Simulation summary

r²SCAN predicts that Co2Ni5 in C2/c has a total magnetic moment per atom of 1.06 μB per atom.

HSE06+D3 predicts that rhombohedral Al4GaNi4Rh in R3m has a total magnetic moment per atom of 0.00 μB per atom.

r²SCAN gives monoclinic Cr2HfInK2Se8 in C2/m a total magnetic moment per atom of 0.00 μB per atom.

r²SCAN+rVV10 predicts that triclinic Hg5K9Te5Tl in P1 has a total magnetic moment per atom of 0.00 μB per atom.